With SCAN+rVV10, we obtain for Mn4Al3Si (space group P4/mmm) (+2.25% biaxial strain in the (001) plane, other dimensions held) a net magnetization of 1.13 μ_B/atom.

With DFT-PBEsol, we obtain for GaScIn2N4 (space group Cm) a mean atomic volume of 11.5 Å^3/atom.

With GFN1-xTB (tight binding), we obtain for Ga2AlPAs2 (space group I-4m2) (at 0.5 GPa) a mean atomic volume of 22.5 Å^3/atom.

Calculations on Sc2Y (space group I4/mmm) with PET-OMAD-S (machine-learned potential) yield a mean atomic volume of 25.9 Å^3/atom.

With evGW0@r²SCAN, we obtain for PdTeO3 (space group P21/m) ((001) biaxial strain, ε = +0.5%) a calculated bandgap energy of 2.04 eV.

With MACE-MPA-0 (machine-learned potential), we obtain for NaLiCdI4 (space group P2/m) a shear modulus (VRH average) of 6.82 GPa, a VRH Young's modulus of 17.56 GPa, a highest zone-center phonon frequency of the computed cell of 216.2 cm-1, a formation energy referenced to the Cmmm phases of Na2CdI4 and Li2CdI4 of -2.121 meV/atom, a Voigt-Reuss-Hill Poisson ratio ν_VRH of 0.287 and a speed of sound (longitudinal, polycrystalline) of 2.287 km s⁻¹.

With hybrid DFT (HSE06), we obtain for YMoPb (space group P4/nmm) a N(E) within ~0.2 eV of E_F of 0.883 states/eV per atom.

With DFT (r2SCAN), we obtain for NiCo2In3 (space group P4/mmm) a net magnetization of 0.32 μ_B/atom.

Calculations on Zr5Cr (space group Cmmm) with PET-OMat-S (machine-learned potential) (remark: doubtful: it relaxed to a cell whose proportions differ from the given one's by over 8%) yield a shear modulus (VRH average) of 30.64 GPa, a VRH Young's modulus of 82.54 GPa, a Voigt-Reuss-Hill Poisson ratio ν_VRH of 0.347, a speed of sound (longitudinal, polycrystalline) of 4.449 km s⁻¹, a transverse sound velocity v_t of the polycrystalline aggregate of 2.153 km s⁻¹ and a Debye temperature (elastic) of 260.0 K.

With hybrid DFT (HSE06), we obtain for Hf4O (space group Pm-3m) a Voigt-Reuss-Hill Poisson ratio ν_VRH of 0.235, a speed of sound (longitudinal, polycrystalline) of 4.521 km s⁻¹, a transverse sound velocity v_t of the polycrystalline aggregate of 2.661 km s⁻¹ and a Debye temperature (elastic) of 332.9 K.

Calculations on CrMn2Ni (space group Fm-3m) with DFT (r2SCAN) yield a mean atomic volume of 14.0 Å^3/atom.

Calculations on Li3AgTe (space group P63/m) with revTPSS yield a N(E) within ~0.2 eV of E_F of 0.294 states/eV per atom.

Calculations on MgZrTeO6 (space group P312) with TM yield a mean atomic volume of 12.0 Å^3/atom.

Calculations on In3GaP3As (space group Cm) (-1.2% biaxial strain in the (001) plane) with hybrid DFT (HSE06) yield a calculated minimum direct energy gap of 1.171 eV, an E(ε) − E(0) of 2.779 meV/atom and an average in-plane stress (σ_xx + σ_yy)/2 (tensile > 0) of -1.503 GPa.

Calculations on Mg2CoPtSb2 (space group P-4m2) with DFT-PBEsol (remark: doubtful) yield a formation energy referenced to the F-43m phases of MgCoSb and MgPtSb of -4.933 meV/atom.

With DFT-PBEsol, we obtain for NaCdPTe4 (space group I-4) a calculated minimum direct energy gap of 1.102 eV.